First-principles data

With HSE06, we obtain for Si on C's site near the interface of SiO2 on 4H-SiC(1-100) (1.0 Å into the 4H-SiC from interface 2, at a site bonded to 4 Si) (remark: one site in one model; its rebonding leaves an atom further out short of a bond) a net spin moment (charge state +2) of 0.00 μB, a length of the Si atom's shortest bond, to C (charge state +2) of 2.079 Å and an intrinsic atomic orbital (IAO) charge of the Si atom (charge state +2) of -0.03 e.